First-principles data

crystal  symmetry  system  functional  work function [eV]
LaErIr<sub>2</sub>  No. 123  (110) surface  DFT-PBEsol  3.1
T2-Ta<sub>5</sub>SiB<sub>2</sub>  No. 140  (001) surface  DFT (r2SCAN)  4.6
ZrNi<sub>3</sub>Be<sub>2</sub>  No. 65  (041) surface, NSP calculation  DFT (LDA)  4.4
AlNi4Ho (041)  Cmmm, No. 65  non-spin-polarized  DFT (r2SCAN)  4.0
Ti<sub>6</sub>IrGa  No. 200  (210) surface  DFT-PBEsol  4.0
Er<sub>2</sub>RuIr  No. 225  (110) surface  DFT (r2SCAN)  3.8
NbW<sub>9</sub>  No. 10  (015) surface  DFT (r2SCAN)  4.8